First-principles data

With DFT-PBEsol, we obtain for the CLi(0 1 0) surface [Immm] (12.1 Å film) a surface energy γ of 0.94 J m-2.

Calculations on the (001) surface of MnP-type NiSi [Pnma] (5.6 Å film) with DFT-PBE yield a surface energy γ of 1.80 J m-2.

Calculations on the NbSi4Ti(1 1 0) surface [F222] (8.3 Å film) with DFT-PBE (remark: doubtful: it includes the strain energy of another functional's geometry) yield a surface energy γ of 2.40 J m-2.

Calculations on the C14 Laves phase Re2Zr(10-10) surface (9.2 Å film) with PET-MAD-S 1.6 (machine-learned potential) yield a surface energy γ of 2.93 J m-2.

With SevenNet-l3i5 (machine-learned potential), we obtain for the O2Ru(1 0 0) surface [P42/mnm] (11.2 Å film) a surface energy γ of 1.41 J m-2.

With DFT-PBE, we obtain for the (11-20) surface of Al2O3 [R-3] (9.6 Å film) (remark: doubtful: it includes the strain energy of another functional's geometry) a surface energy γ of 1.69 J m-2. In the lab, Al2O3 (phase not stated) shows a mean surface energy of 0.905 J/m² (polycrystal).

Calculations on the (001) surface of bcc Fe [Im-3m] (5.6 Å film) with PET-OMat-S (machine-learned potential) yield a surface energy γ of 2.65 J m-2. Measurements on Fe (Im-3m) find a mean surface energy of 2.1 J/m² (generally measured just below the melting point).

With DFT (r2SCAN), we obtain for the AlAs3In2(1 0 0) surface [I-4m2] (6.3 Å film) a surface energy γ of 0.70 J m-2.

With DFT-PBE, we obtain for the wurtzite ClLi(10-10) surface (13.6 Å film) a surface energy γ of 0.20 J m-2.

Calculations on the Ge2NiPd(0 1 0) surface [Pmc21] (18.0 Å film) with DFT (r2SCAN) yield a surface energy γ of 1.56 J m-2.

With SevenNet-0 (machine-learned potential), we obtain for the (100) surface of In2Al2S5O [C2] (13.6 Å film) a surface energy γ of 0.37 J m-2.

With r2SCAN+D4, we obtain for the MgO2Zn(1 1 0) surface [P4/mmm] (12.7 Å film) a surface energy γ of 1.10 J m-2.

With MACE-MPA-0 (machine-learned potential), we obtain for the (010) surface of Mg2CdZnO4 [Amm2] (12.0 Å film) a surface energy γ of 0.88 J m-2.

With DFT-PBEsol, we obtain for the BiIn2(11-20) surface [P63/mmc] (10.8 Å film) a surface energy γ of 0.42 J m-2.

With SevenNet-0 (machine-learned potential), we obtain for the BrCaPSr(1 1 0) surface [P4/mmm] (12.3 Å film) a surface energy γ of 0.29 J m-2.

Calculations on the Al2AsP(1 0 0) surface [P-4m2] (6.0 Å film) with DFT (LDA) (remark: doubtful: it includes the strain energy of another functional's geometry) yield a surface energy γ of 1.06 J m-2.

Calculations on the Pb2SSe(11-20) surface [R-3m] (8.6 Å film) with MACE-MPA-0 (machine-learned potential) yield a surface energy γ of 0.21 J m-2.

With PBE+D3, we obtain for the (0001) surface of InCu3O2 [R-3m] (13.0 Å film) (remark: doubtful: it includes the strain energy of another functional's geometry) a surface energy γ of 0.42 J m-2.

With MEAM (force field), we obtain for the B20 AlPt(0 0 1) surface [P213] (9.7 Å film) a surface energy γ of 1.40 J m-2.

Calculations on the β-N4Si3(0001) surface [P63/m] (4.4 Å film) with PBEsol+D3(BJ) (remark: doubtful: it includes the strain energy of another functional's geometry) yield a surface energy γ of 3.49 J m-2. Experiment gives N4Si3 (phase not stated) a mean surface energy of 1.8 J/m² (clean powder surface).

Calculations on the (11-20) surface of ScZnAlO4 [R3m] (6.4 Å film) with DFT-PBE (remark: doubtful: it includes the strain energy of another functional's geometry) yield a surface energy γ of 1.24 J m-2.

With DFT-PBE, we obtain for the O2Si(1 0 0) surface [I41/amd] (5.3 Å film) a surface energy γ of 1.14 J m-2. Experimentally, O2Si (amorphous) has a mean surface energy of 0.259 J/m² (296 K, heat of solution).

With PET-OMAD-S (machine-learned potential), we obtain for the HfN2Zr(1 0 0) surface [Pmmn] (4.7 Å film) a surface energy γ of 2.56 J m-2.

Calculations on the CoCuSi4(11-20) surface [R-3m] (5.8 Å film) with DFT-PBEsol yield a surface energy γ of 1.47 J m-2.